DFT results

clean (0001) surface of ruthenium, reaction RuO4 → RuO3* + O* at a full inhibitor layer of 3-hexyne (bound by hexyne → C6H9* + ½ H2; 3.2 per nm²), surface cell area 1.57 nm², p = 10 Pa; transition-state theory on optB88-vdW//r2SCAN+rVV10 (remark: not checked against measurements; from a constrained structure, not a true saddle; its electronic state is in doubt; the top may be a constrained point on the way into the layer; with estimated vibrations); lg(k_rev/s⁻¹), T = 250 °C -10.8; log10 of the probability of reaction per gas-surface collision at 250 °C 0.0
amorphous Al2O3 with 7.2 OH/nm², reaction O-H* + GeCl4 → O-GeCl3* + HCl, surface cell area 1.11 nm², p = 10 Pa; transition-state theory on HSE06-D3(BJ)//r2SCAN+rVV10 (remark: r2SCAN+rVV10 missed its lab check on sticking probabilities; one patch of a glass that a learned potential made; the slab has a lower form); lg(k_rev/s⁻¹), T = 250 °C 8.7; log10 of the probability of reaction per gas-surface collision at 250 °C 0.0
clean (0001) surface of cobalt, reaction Hf(NMe2)4 → C8H23HfN4* + H* (by C-H scission; Hf(NMe2)4 = tetrakis(dimethylamido)hafnium) at a full inhibitor layer of acetic acid (bound by AcOH → C2H3O2* + ½ H2; 6.8 per nm²), less one molecule per cell,, surface cell area 1.47 nm², p = 10 Pa; transition-state theory on r2SCAN+rVV10 (remark: not checked against measurements; a product has no bond to the surface, and might desorb; an unconfirmed saddle; with estimated vibrations); lg(k_rev/s⁻¹), T = 250 °C 9.0
hydroxylated monoclinic ZrO2(-111) with 4.5 bridging OH nm⁻², reaction MoCl5 → MoCl4* + Cl* at a full inhibitor layer of bis(dimethylamino)dimethylsilane (bound by SiMe2(NMe2)2 + H* → SiC4H12N* + C2H7N; 2.3 per nm²), less one molecule per cell,, surface cell area 1.33 nm², p = 10 Pa; transition-state theory on ωB97M-V//r2SCAN+rVV10 (remark: not checked against measurements; from a constrained structure, not a true saddle; in the adsorbed product the ligand only bridges to the surface; other bonds change too; with estimated vibrations); lg(k_rev/s⁻¹), T = 400 °C 6.7
clean (100) surface of TiN, reaction [C6H3N3]H* + RuO4 → [C6H3N3]ORuO2(OH)* at a full inhibitor layer of benzotriazole (bound by benzotriazole → C6H4N3* + ½ H2; 5.0 per nm²), surface cell area 1.78 nm², p = 10 Pa; transition-state theory on rev-vdW-DF2//r2SCAN+rVV10 (remark: not checked against measurements; from a constrained structure, not a true saddle; the true top may be higher; with estimated vibrations); lg(k_rev/s⁻¹), T = 250 °C -0.5; log10 of the probability of reaction per gas-surface collision at 250 °C -5.8
amorphous SiO2 with 4.1 OH/nm², reaction [C4H10O2Si]H* + HfCp(NMe2)3 → [C4H10O2Si]Hf(C5H5)(NMe2)2* + HNMe2 (HfCp(NMe2)3 = (cyclopentadienyl)tris(dimethylamido)hafnium) at a full inhibitor layer of butyltrihydroxysilane (bound by Si(nBu)(OH)3 + H* → SiC4H11O2* + H2O; 2.8 per nm²), less one molecule per cell,, surface cell area 1.45 nm², p = 10 Pa; transition-state theory on ωB97M-V//r2SCAN+rVV10 (remark: not checked against measurements; one patch of a glass that a learned potential made; the slab has a lower form; with estimated vibrations); lg(k_rev/s⁻¹), T = 250 °C 4.7; log10 of the probability of reaction per gas-surface collision at 250 °C 0.0
wurtzite CoO(0001) with 5.7 bridging OH per nm² (a model of native cobalt oxide), reaction MoCl5 → MoCl4* + Cl* at a full inhibitor layer of acetylacetone (enol) (bound by Hacac + OH* → C5H7O2* + H2O; 2.8 per nm²), surface cell area 1.40 nm², p = 10 Pa; transition-state theory on r2SCAN+rVV10 (remark: not checked against measurements; a higher saddle may lie on the way; from a constrained structure, not a true saddle; its electronic state is in doubt; other bonds change too; with estimated vibrations); lg(k_rev/s⁻¹), T = 400 °C 9.8
clean (111) surface of copper, reaction HfCp(NMe2)3 → C11H22HfN3* + H* (by C-H scission; HfCp(NMe2)3 = (cyclopentadienyl)tris(dimethylamido)hafnium) at a full inhibitor layer of ethanol (bound by EtOH → C2H5O* + ½ H2; 4.7 per nm²), surface cell area 1.48 nm², p = 10 Pa; transition-state theory on r2SCAN+rVV10 (remark: not checked against measurements; a product has no bond to the surface, and might desorb; the inhibitors move aside, over an unknown barrier; with estimated vibrations); lg(k_rev/s⁻¹), T = 250 °C 12.0